compound & symmetry & system & theory & result \\
\hline
PbPo & Fm-3m & (100) surface & band alignment in G0W0 (on r2SCAN's bands) & IP (G0W0) 5.25 eV; G0W0 electron affinity 4.52 eV; G0W0 valence band offset (hole barrier) from InP at the most stable surface -0.74 eV; limiting band-offset barrier for carriers from InP (G₀W₀) -0.74 eV; G0W0 conduction band offset relative to InP for the most stable surface 0.02 eV \\
Zr2Zn2In & P4/mbm & - & r²SCAN & density 7.49 g/cm3; ΔE vs. competing phases 47 meV per atom; cohesive energy (E_coh) 3.71 eV atom⁻¹; Fermi-level density of states 0.43 per eV per atom \\